First-principles data

The gallium vacancy in 3C-gallium phosphide (charge -1, spin 1, about C3v symmetry, nucleus: P with 4 Ga at 2.36 to 2.37 Å, 3.91 Å from the atom with the most spin, mean of 3 alike) was studied in r2SCAN on HSE06 geometries (remark: the isotropic part lacks core polarization), where its isotropic hfcc a(³¹P) equals 13.1 MHz and its dipolar ³¹P hyperfine coupling T (A∥ = A_iso + 2T) equals 6.11 MHz.
Within r2SCAN on HSE06 geometries, the indium vacancy in zinc-blende indium phosphide (F-43m) (charge 0, spin 1/2, about Cs symmetry, nucleus: P with 3 P at 2.25 Å, part of the defect, 5.2 Å from the atom with the most spin) (remark: a lower, rearranged state exists; the state is in doubt; rough, as it's sensitive to the k-mesh; the isotropic part lacks core polarization) is found to have an isotropic hfcc a(³¹P) of 2.53 MHz and a dipolar ³¹P hyperfine coupling T (A∥ = A_iso + 2T) of 0.65 MHz.